First-principles data

AlNbO4 [I-4m2] / SevenNet-l3i5 (machine-learned potential) / GH 57.64 GPa / VRH Young's modulus 155.4 GPa / single-crystal elastic constant C11 304.7 GPa / single-crystal elastic constant C12 115.9 GPa / single-crystal elastic constant C13 124.9 GPa / single-crystal elastic constant C33 212.3 GPa
ZrN [P6₃/mmc, hexagonal] / DFT-r2SCAN (remark: without LO-TO splitting) / highest optical phonon frequency at Γ 623 cm-1
YTaO₄ [Cmmm, orthorhombic] / WC / directional harmonic mean hole mass ⟨1/mh*⟩⁻¹ 2.305 m₀
hexagonal Pt₂Si, pressurized to 5 GPa / PBE+rVV10L / density of states within about 0.2 eV of the Fermi energy 0.212 states/eV per atom
MoRu₉ [P-6m2, hexagonal], -0.5% (0001) biaxial strain / DFT-r2SCAN / out-of-plane strain normal to (0001) 0.290 %
MnNiP₂S₆ [C2, monoclinic] / vdW-DF-C09 / calculated bandgap 0.24 eV
CoAuTe₄ [P2₁/c, monoclinic], fixed CoCuTe₄ cell / DFT-PBEsol / density of states within about 0.4 eV of the Fermi energy 0.479 states/eV per atom
ScLuO₃ [P3m1, trigonal], +3.6% (0001) biaxial strain / DFT-HSE06 / calculated bandgap 5.21 eV
PbReSe₄ [P3m1, trigonal], pressurized to 0.5 GPa / rev-vdW-DF2 / cell parameter a 3.705 angstrom / c 11.81 angstrom / volumetric mass density 8.386 g/cm3 / average nearest-neighbor distance ⟨dNN⟩ 2.690 angstrom / ⟨d⟩ from the Pb site to its 6 NNs 2.816 angstrom
CdPb₂Te₃ [C2, monoclinic] / PET-OMat-S (machine-learned potential) (remark: without LO-TO splitting) / highest optical phonon frequency at Γ 131 cm-1
Mg2Cd2HgSe5 [R3m] / DFT-PBEsol / volumetric mass density 5.235 g/cm3 / average nearest-neighbor distance ⟨dNN⟩ 2.605 angstrom / cell parameter a 4.280 angstrom / c 52.12 angstrom / ⟨d⟩ from the Se site to its 4 NNs 2.617 angstrom
TiV₃O₈ [P2/m, monoclinic], -2.25% (001) biaxial strain / DFT-PBEsol / density of states within about 0.4 eV of the Fermi energy 0.438 states/eV per atom / spin polarisation near the Fermi level 66.86 % / maximum atom-resolved spin moment 1.094 μ_B / strain energy 9.872 meV atom⁻¹ / average in-plane stress (tensile positive) -6.858 GPa
TlAlH4 [I4/mcm], +1.5% biaxial strain in the (001) plane / DFT-PBE / atomic volume 12.4 Å^3/atom
10H-SiC [P3m1, trigonal], under uniaxial strain of +2% in the [1-100] direction / DFT-PBE / directional harmonic mean hole mass ⟨1/mh*⟩⁻¹ 0.640 m₀ / strain energy 5.855 meV atom⁻¹ / axial stress under uniaxial loading (tensile positive) 8.958 GPa; vs experiment: unstrained SiC (6H, P63mc): hole mass = 1 m_e (single overall value)
Pt₆Ge₂Si [P-6, hexagonal] / DFT-r2SCAN / density of states within about 0.2 eV of the Fermi energy 0.187 states/eV per atom
TaReSi [Ima2], +1.5% biaxial strain in the (100) plane / DFT-r2SCAN / out-of-plane strain normal to (100) -1.868 %